Within r2SCAN on r2SCAN+rVV10 geometries, a surface Ru atom (bonded to 6 Al and 4 Ru, and to Si of the adsorbate; 0.1 Å above the adsorbate-free surface's top heavy atom) beside intact adsorbed SiH3 on clean RuAl(110) slab (coverage = 1.00/nm2) (remark: partly dissociated, with a bond stretched by over 18%; at best metastable, as a reacted form is lower) is found to have a Bader effective charge of ruthenium in the ground state of -1.61 e and a net Bader charge of the core-ionized ruthenium atom, core-hole charge included of -1.49 e.
A surface Ru atom (bonded to H and 9 Ru, and to Si of the adsorbate; 0.1 Å above the adsorbate-free surface's top heavy atom; one of 3 alike) beside reacted SiH3(NMe2) (split into C2H6NSi (on Ru) and 3 × H (on Ru)) on bare Ru(0001) slab (coverage = 0.99/nm2) was studied in r2SCAN on r2SCAN+rVV10 geometries (remark: other products may be lower), where its Bader effective charge of ruthenium in the ground state equals -0.18 e, its net Bader charge of the core-ionized ruthenium atom, core-hole charge included equals -0.46 e and its spread of the Ru 3d5/2 initial-state shifts across like atoms (highest minus lowest) equals 0.09 eV.